First-principles data

r2SCAN molecular dynamics gives the recoil ejection of SiF3 from the surface of H-passivated Si(110) (initially one H per top-layer Si) with HF added at a coverage of 3.2 nm⁻² (SiF3 group with 1 Si–Si back-bond and its Si at 0.97 Å below the outermost atom, launched as a whole with 5.712 eV along the outward normal, 1.25 nm² surface cell, T = 0 K, single trajectory) a spin magnetic moment within the atom-centered spheres of the SiF3 at 14.8 fs into the trajectory of 0.00 μB, a spin magnetic moment within the atom-centered spheres of the SiF3 at 31.3 fs into the trajectory of 0.00 μB, a spin magnetic moment within the atom-centered spheres of the SiF3 at 49.3 fs into the trajectory of 0.00 μB, a spin magnetic moment within the atom-centered spheres of the SiF3 at 70.3 fs into the trajectory of 0.00 μB, a spin magnetic moment within the atom-centered spheres of the SiF3 at 97.3 fs into the trajectory of 0.30 μB and a spin magnetic moment within the atom-centered spheres of the SiF3 at 133.3 fs into the trajectory of 0.44 μB.